First-principles data

At the r2SCAN+U shifted to the HSE06 gap level, KFe₄(PO₄)₃ (space group P2₁/c) shows a refractive index at 589 nm nearly normal to the ab plane of 1.70, a RI at 589 nm (along b) of 1.71 and a real part of the refractive index at 589 nm with the electric field 7° off the a axis of 1.72.